{"formula": "bare Pt(111) slab", "case": "surface Pt atom (bonded to 2 H and 9 Pt; 0.1 Å above the adsorbate-free surface's top heavy atom; one of 3 alike) beside reacted trisilylamine (split into H3NSi3 (on Pt) and 6 × H (on Pt)), at a coverage of 0.94/nm²", "xc": "r2SCAN ΔSCF on r2SCAN+rVV10 geometries", "remark": "its lab check passed, but had no case like this; other products may be lower", "Pt 4f7/2 BE (vs. EF, one-point calibration to experiment) [eV]": 71.36, "binding energy offset of the platinum 4f7/2 photoemission peak from the substrate's own peak [eV]": 0.30, "initial-state component of the Pt 4f7/2 binding energy shift with respect to the substrate line [eV]": -0.05, "core-hole screening contribution to the Pt 4f7/2 BE shift relative to the substrate signal [eV]": 0.35}